Calculated properties

Calculations on dhcp aluminium (P6_3/mmc) with DFT-r2SCAN yield an ε2^inter(3 eV) of 5.8 and an ε2^inter(5 eV) of 1.2.

With r2SCAN+rVV10, we obtain for PbTe3 (I4/mmm) an ε2^inter(3 eV) of 5.8 and an ε2^inter(5 eV) of 1.5.

Calculations on Ir4Zr3Ge2Si2 (Immm) with DFT-r2SCAN yield an ε2^inter(3 eV) of 14 and an ε2^inter(5 eV) of 11.

With DFT-r2SCAN, we obtain for Cu3Au-type InNi3 an ε2^inter(0.5 eV) of 45, an ε2^inter(0.75 eV) of 85, an ε2^inter(1 eV) of 61, an ε2^inter(1.25 eV) of 49, an ε2^inter(1.5 eV) of 30 and an ε2^inter(2 eV) of 18.

Calculations on the scandium hafnium silver nitride ScHf2AgN (P4/mmm) with DFT-r2SCAN yield an ε2^inter(0.5 eV) of 4.3, an ε2^inter(0.75 eV) of 11, an ε2^inter(1 eV) of 17, an ε2^inter(1.25 eV) of 21, an ε2^inter(1.5 eV) of 19 and an ε2^inter(2 eV) of 18.

Calculations on the yttrium platinum arsenide YPtAs (P6_3/mmc) with DFT-r2SCAN yield an ε2^inter(3 eV) of 11 and an ε2^inter(5 eV) of 9.2.

Calculations on the magnesium nickel germanide Mg3Ni4Ge4 (Immm) with DFT-r2SCAN yield an ε2^inter(3 eV) of 12 and an ε2^inter(5 eV) of 8.5.

With DFT-r2SCAN, we obtain for intermetallic ScPd2Al3 (P6/mmm) an ε2^inter(0.5 eV) of 75, an ε2^inter(0.75 eV) of 34, an ε2^inter(1 eV) of 23, an ε2^inter(1.25 eV) of 13, an ε2^inter(1.5 eV) of 11 and an ε2^inter(2 eV) of 11.

Calculations on intermetallic MgCu5 (Cmmm) with DFT-r2SCAN yield an ε2^inter(0.5 eV) of 58, an ε2^inter(0.75 eV) of 14, an ε2^inter(1 eV) of 6.1, an ε2^inter(1.25 eV) of 4.4, an ε2^inter(1.5 eV) of 3.2 and an ε2^inter(2 eV) of 3.9.

Calculations on the titanium copper germanide Ti2CuGe2 (C2/m) with DFT-r2SCAN yield an ε2^inter(0.5 eV) of 43, an ε2^inter(0.75 eV) of 34, an ε2^inter(1 eV) of 36, an ε2^inter(1.25 eV) of 25, an ε2^inter(1.5 eV) of 23 and an ε2^inter(2 eV) of 18.

With DFT-r2SCAN, we obtain for the strontium silver phosphide SrAg6P2 (P4/mmm) an ε2^inter(3 eV) of 8.2 and an ε2^inter(5 eV) of 5.1.

With DFT-r2SCAN, we obtain for intermetallic GdCu2Zn3 (P6/mmm) an ε2^inter(0.5 eV) of 106, an ε2^inter(0.75 eV) of 57, an ε2^inter(1 eV) of 28, an ε2^inter(1.25 eV) of 19, an ε2^inter(1.5 eV) of 15 and an ε2^inter(2 eV) of 12.

Calculations on the yttrium telluride Y2Te5 (Cmcm) with r2SCAN+rVV10 yield an ε2^inter(0.5 eV) of 24, an ε2^inter(0.75 eV) of 14, an ε2^inter(1 eV) of 6.5, an ε2^inter(1.25 eV) of 4.7, an ε2^inter(1.5 eV) of 3.7 and an ε2^inter(2 eV) of 2.8.

Calculations on Cs4NaU3O12 (Im-3m) with DFT-r2SCAN yield an ε2^inter(3 eV) of 2.8 and an ε2^inter(5 eV) of 2.7.

With DFT-r2SCAN, we obtain for PuRh2Au (P4/mmm) an ε2^inter(0.5 eV) of 27, an ε2^inter(0.75 eV) of 18, an ε2^inter(1 eV) of 13, an ε2^inter(1.25 eV) of 11, an ε2^inter(1.5 eV) of 15 and an ε2^inter(2 eV) of 18.

With DFT-r2SCAN, we obtain for Sc2NiCu3 (R-3m) an ε2^inter(0.5 eV) of 76, an ε2^inter(0.75 eV) of 44, an ε2^inter(1 eV) of 33, an ε2^inter(1.25 eV) of 28, an ε2^inter(1.5 eV) of 26 and an ε2^inter(2 eV) of 15.